DFT results

HSE06 gives Sn on Si's site next to interstitial H in diamond cubic Si (Fd-3m) (charge 0, spin 1/2, about C3v symmetry, nucleus: Si with 4 Si at 2.35 to 2.36 Å, 6.02 Å from the atom with the most spin, mean of 3 alike) (remark: this charge is never the stable one; sensitive to the k-mesh) a Voronoi spin population of the atom of 0.012 electrons, a N_s↑ − N_s↓ in the atom's PAW sphere of 0.001 electrons and a N_p↑ − N_p↓ in the atom's PAW sphere of 0.004 electrons. HSE06 gives O(C)-B(C) in 4H-silicon carbide (P6_3mc, no. 186) (4H polytype, charge 0, spin 1/2, on the hexagonal site of C and the quasi-cubic site of C, about Cs symmetry, nucleus: Si with 4 C at 1.88 to 1.89 Å, 2.91 Å from the atom with the most spin) a Voronoi spin population of the atom of 0.029 electrons, a N_s↑ − N_s↓ in the atom's PAW sphere of 0.002 electrons, a N_p↑ − N_p↓ in the atom's PAW sphere of 0.004 electrons and a d-projected spin magnetization within the atom's PAW sphere of 0.007 electrons.